NaCoTaO₄ [P1] | r2SCAN+U | volume 11 Å³/atom
V₂WO₆ [P4₂/mnm] | r2SCAN+U | theoretical least direct gap 0.98 eV